Within PBE0-D3(BJ)//ωB97X-D3(BJ), the gas-phase dissociative ionization e⁻ + ClNO → NO⁺ + Cl + 2 e⁻ (remark: not checked against measurements) is found to have a thermochemical reaction threshold ΔE(0 K) of 11.24 eV. Within PBE0-D3(BJ)//ωB97X-D3(BJ), the gas-phase DEA reaction SnF3Cl + e⁻ → SnF2Cl + F⁻ (remark: not checked against measurements) is found to have a thermochemical reaction threshold ΔE(0 K) of 1.18 eV. Within ωB97M-V//ωB97X-D3(BJ), dissociative ionization of gaseous GeHF into GeH + F⁺ + 2 e⁻ by electron impact (remark: not checked against measurements) is found to have a thermochemical reaction threshold ΔE(0 K) of 22.71 eV. the gas-phase dissociative electron attachment e⁻ + ScH(OMe)2 → ScH(OMe) + OCH3⁻ was studied in PBE0-D3(BJ)//ωB97X-D3(BJ) (remark: not checked against measurements), where its thermochemical reaction threshold ΔE(0 K) equals 3.46 eV. Within r2SCAN-D4//ωB97X-D3(BJ), the gas-phase DEA reaction SiBrI3 + e⁻ → SiBrI2 + I⁻ (remark: not checked against measurements) is found to have a thermochemical reaction threshold ΔE(0 K) of -0.30 eV. Within ωB97M-V//ωB97X-D3(BJ), the gas-phase dissociative ionization e⁻ + n-Si4H10 → SiH3SiHSiH2SiH3⁺ + H + 2 e⁻ (parent molecule: tetrasilane) (remark: not checked against measurements) is found to have a thermochemical reaction threshold ΔE(0 K) of 10.24 eV. Within CCSD(T)//ωB97X-D3(BJ), electron-impact ion-pair formation from gas-phase PHCl giving PCl⁺ and H⁻ (remark: not checked against measurements) is found to have a thermochemical reaction threshold ΔE(0 K) of 11.48 eV. the gas-phase dissociative electron attachment e⁻ + TaMeCl2 → TaMeCl + Cl⁻ was studied in B2GP-PLYP-D3(BJ)//ωB97X-D3(BJ) (remark: not checked against measurements; a ground state's spin is unsure), where its thermochemical reaction threshold ΔE(0 K) equals 1.66 eV. the HfH⁻ + Cl dissociation channel of electron attachment to an isolated HfHCl molecule was studied in ωB97M-V//ωB97X-D3(BJ) (remark: not checked against measurements; spin-contaminated), where its thermochemical reaction threshold ΔE(0 K) equals 4.98 eV. Within r2SCAN-D4//ωB97X-D3(BJ), the reaction GaF(NH2)(g) + e⁻ → GaF(g) + NH2⁺(g) + 2e⁻ (remark: not checked against measurements) is found to have a thermochemical reaction threshold ΔE(0 K) of 12.34 eV. Within PBE0-D3(BJ)//ωB97X-D3(BJ), the gas-phase dissociative electron attachment e⁻ + SbOCl2 → SbOCl + Cl⁻ (remark: not checked against measurements) is found to have a thermochemical reaction threshold ΔE(0 K) of -1.61 eV. Within PBE0-D3(BJ)//ωB97X-D3(BJ), the gas-phase DEA reaction TeO2F2 + e⁻ → TeOF2 + O⁻ (remark: not checked against measurements) is found to have a thermochemical reaction threshold ΔE(0 K) of 0.39 eV. the gas-phase dissociative ionization e⁻ + Rh(C5Me5)(CO) → Rh(C5Me5) + CO⁺ + 2 e⁻ was studied in ωB97M-V//ωB97X-D3(BJ) (remark: not checked against measurements; a ground state's spin is unsure), where its thermochemical reaction threshold ΔE(0 K) equals 16.08 eV. the gas-phase dissociative ionization e⁻ + SiCl3(acac) → SiCl2(acac)⁺ + Cl + 2 e⁻ (acac: acetylacetonato) was studied in ωB97M-V//ωB97X-D3(BJ) (remark: not checked against measurements), where its thermochemical reaction threshold ΔE(0 K) equals 8.94 eV. the gas-phase DEA reaction POCl + e⁻ → PCl + O⁻ was studied in ωB97M-V//ωB97X-D3(BJ) (remark: not checked against measurements), where its thermochemical reaction threshold ΔE(0 K) equals 5.15 eV. the gas-phase dissociative ionization e⁻ + SnMe2I → SnMeI⁺ + CH3 + 2 e⁻ was studied in PBE0-D3(BJ)//ωB97X-D3(BJ) (remark: not checked against measurements), where its thermochemical reaction threshold ΔE(0 K) equals 9.56 eV. Within CCSD(T)//ωB97X-D3(BJ), dissociative ionization of gaseous SeCl4 into SeCl3 + Cl⁺ + 2 e⁻ by electron impact (remark: not checked against measurements) is found to have a thermochemical reaction threshold ΔE(0 K) of 14.77 eV. Within PBE0-D3(BJ)//ωB97X-D3(BJ), electron-impact cracking of TiCl(NH2) gas to TiCl⁺ + NH2 + 2e⁻ (remark: not checked against measurements) is found to have a thermochemical reaction threshold ΔE(0 K) of 10.98 eV. electron-impact ion-pair formation from gas-phase GeClI giving GeI⁺ and Cl⁻ was studied in B2GP-PLYP-D3(BJ)//ωB97X-D3(BJ) (remark: not checked against measurements), where its thermochemical reaction threshold ΔE(0 K) equals 7.55 eV. the gas-phase dissociative ionization e⁻ + ZnMe(NiPr2) → Zn(NiPr2) + CH3⁺ + 2 e⁻ was studied in ωB97M-V//ωB97X-D3(BJ) (remark: not checked against measurements), where its thermochemical reaction threshold ΔE(0 K) equals 13.05 eV. the gas-phase dissociative ionization e⁻ + HfMe(OMe) → HfMe⁺ + OCH3 + 2 e⁻ was studied in CCSD(T)//ωB97X-D3(BJ) (remark: not checked against measurements), where its thermochemical reaction threshold ΔE(0 K) equals 11.76 eV. the SiCl3CH2SiCl2⁻ + Cl dissociation channel of electron attachment to an isolated CH2(SiCl3)2 molecule (parent molecule: bis(trichlorosilyl)methane) was studied in CCSD(T)//ωB97X-D3(BJ) (remark: not checked against measurements), where its thermochemical reaction threshold ΔE(0 K) equals 2.02 eV. Within B2GP-PLYP-D3(BJ)//ωB97X-D3(BJ), the gas-phase dissociative ionization e⁻ + BEt → B + C2H5⁺ + 2 e⁻ (remark: not checked against measurements) is found to have a thermochemical reaction threshold ΔE(0 K) of 11.73 eV. the gas-phase DEA reaction NiClBr + e⁻ → NiBr + Cl⁻ was studied in ωB97M-V//ωB97X-D3(BJ) (remark: not checked against measurements), where its thermochemical reaction threshold ΔE(0 K) equals 0.06 eV.